First-principles data

Crystal  Symmetry  Case  Functional  Remark  Result
AlTi2C  P6_3/mmc  interstitial fluorine atom, under 1 bar each of HF and H2, if no compound forms  PBEsol on rescaled r²SCAN geometries  not checked against measurements  log10 of the solubility in F atoms per host atom (400 °C) -2.7; log10 of the solubility in F atoms per host atom (800 °C) -3.3
VN  P-6m2  interstitial fluorine atom, under 1 bar each of HF and H2, if no compound forms  r2SCAN meta-GGA  not checked against measurements  log10 of the solubility in F atoms per host atom (100 °C) -69.5; log10 of the solubility in F atoms per host atom (400 °C) -41.0; log10 of the solubility in F atoms per host atom (800 °C) -27.8